First-principles data

With DFT-LDA, we obtain for Ag₅Cr (space group C2/m) (remark: doubtful: it includes the strain energy of another functional's geometry) an E_f of 0.32 eV atom⁻¹.

With GGA-PBEsol, we obtain for AgHg₄ (space group I4/m) an E_f of 0.05 eV atom⁻¹.

Calculations on ZrY₂CaO₆ (space group R3) with HSE yield an E_f of -3.60 eV atom⁻¹.

With rev-vdW-DF2, we obtain for Hf3VSe8 (space group R-3m) an E_f of -1.14 eV atom⁻¹.

Calculations on Al₄Ga₄Sb₅As₃ (space group P3m1) with r²SCAN yield an E_f of -0.31 eV atom⁻¹.

With DFT-LDA, we obtain for SnSi₂O₆ (space group C222) (P2 ordering, 67% unlike pairs) (remark: doubtful: it includes the strain energy of another functional's geometry) an E_f of -2.38 eV atom⁻¹.

Calculations on GaY₈Sb₃Te₄ (space group R3̄m) with GAM (remark: doubtful: it includes the strain energy of another functional's geometry) yield an E_f of -0.67 eV atom⁻¹.

With DFT-LDA, we obtain for NbZr₂Se₂Te₄ (space group P3m1) (remark: doubtful: it includes the strain energy of another functional's geometry) an E_f of -0.87 eV atom⁻¹.